Computed values

| Formula | Space group | Case | Method | Remark | Result |
|---|---|---|---|---|---|
| Ba2IrO4 | I4/mmm, #139 | (100) surface, film 6.0 angstroms in thickness | HSE03 | - | density of states within about 0.2 eV of the Fermi energy 0.460 states/eV per atom |
| MgGaAs | C2, #5 | (100) surface, film 14.8 angstroms in thickness | r2SCAN+rVV10 | - | surface energy 0.68 J/m² |
| CaMn2NP | - | (100) slab, thickness ≈ 7 Å, indices referred to the ordered cell, Ni substituted for the outermost Mn | DFT (r2SCAN) | - | net spin moment 0.34 μB/atom |
| ScCuSSe | C2/m, #12 | - | PET-OMat-S (machine-learned potential) | - | average volume per atom 19.8 Å^3/atom |
| Al2BP3 | Cm | - | DFT (r2SCAN) | - | a-axis lattice constant 18.91 Å; b lattice parameter 3.622 Å; c 6.411 Å |
| neptunium trichloride (NpCl3) | P63/m, #176 | - | hybrid DFT (HSE06) | - | calculated band-gap energy 3.13 eV |
| Ta2NbVN4 | P-6m2, #187 | substitutional Mo impurity at the vanadium site, 1 out of 4 | WC | doubtful: it includes the strain energy of another functional's geometry | substitution energy E_sub 1.26 eV |
| AlPSiS | P3m1 | sheet, 3 layers | HSE06+D3 | - | cleaving energy 0.28 J/m² |
| InGaTe3 | Cc, #9 | (010) surface, film 6.4 angstroms in thickness | DFT (PBEsol) | - | calculated minimum direct band gap 0.509 eV |
| strontium titanate (SrTiO3) | R-3c, #167 | neutral Sr-site vacancy, 40-atom supercell, elemental reference states | DFT (LDA) | doubtful: it includes the strain energy of another functional's geometry | formation energy E_f 9.38 eV |
| Sb6S2Te7 | C2/m | P substituting for Te (site 2 of 4), 1 in 21 | BEEF-vdW | doubtful: it includes the strain energy of another functional's geometry | substitution energy E_sub 0.94 eV |
| Cu4Al3 | R3m, #160 | - | PET-OMat-S (machine-learned potential) | - | elastic stiffness constant C44 51.10 GPa; Hill-averaged Poisson ratio 0.325; polycrystalline longitudinal sound velocity 5.426 km s⁻¹; transverse sound velocity v_t of the polycrystalline aggregate 2.766 km s⁻¹; Debye temperature from elastic constants 387.6 K |